TlSO3Cl (R-3m); r²SCAN; effective mass of holes in the a–b plane: 5.1 m0
RbScSn2F8 (P-1); r²SCAN; m$_h$* (3° from c): 0.67 m0; hole mass 15° off the a-axis: 2.4 m0; hole effective mass at 14° from the normal to the ac plane: 4.4 m0
Li$_2$HgPdF$_8$ (Cmmm); r²SCAN; hole effective mass along the a axis: 1.3 m0; m$_h$* along c: 2.0 m0; b-axis hole effective mass: 10 m0
CsPbHoCl$_6$ (P312); r2SCAN+rVV10; effective mass of holes in the a–b plane: 6.7 m0; m$_h$* along c: 23 m0
NaV$_4$O$_8$ (Cm); r2SCAN+U; b-axis hole effective mass: 4.2 m0; hole mass 10° off the a-axis: 11 m0
Rb$_3$PbCl$_5$ (Pnma); r2SCAN+rVV10; b-axis hole effective mass: 4.2 m0; hole effective mass along the a axis: 6.7 m0; m$_h$* along c: 12 m0
KRhHF$_6$ (P1); r²SCAN; hole mass 17° off the a-axis: 31 m0
Co3NbO8 (P1); r2SCAN+U; hole mass 10° off the a-axis: 3.9 m0; hole effective mass at 10° from the normal to the ac plane: 6.4 m0; m$_h$* (11° from c): 11 m0
Pt(PO$_4$)(OH) (P$\bar{1}$); r²SCAN; hole effective mass at 28° from [110]: 1.3 m0; hole effective mass at 11° from [1$\bar{1}$0]: 3.7 m0; m$_h$* (12° from c): 10 m0
Rb$_2$Te$_2$O$_7$ (Pbam); r²SCAN; m$_h$* along c: 1.2 m0; hole effective mass along the a axis: 3.8 m0
K$_2$LiAlP$_2$ (Ibam); r²SCAN; m$_h$* along c: 1.0 m0; hole effective mass along the a axis: 1.3 m0; b-axis hole effective mass: 32 m0
Mg$_3$VN$_3$ (Cmcm); r²SCAN; m$_h$* along c: 0.14 m0; hole effective mass along the a axis: 16 m0; b-axis hole effective mass: 17 m0
Ti2Fe3As2 (R3m); r²SCAN; effective mass of holes in the a–b plane: 0.71 m0; m$_h$* along c: 1.4 m0
LiZnGaF6 (P42nm); r²SCAN; effective mass of holes in the a–b plane: 2.1 m0
β-trisilicon tetranitride; r²SCAN; effective mass of holes in the a–b plane: 0.91 m0; m$_h$* along c: 1.9 m0
herderite (CaBe(PO$_4$)F); r²SCAN; hole effective mass along the a axis: 6.8 m0; b-axis hole effective mass: 9.3 m0; m$_h$* (⊥ ab plane): 24 m0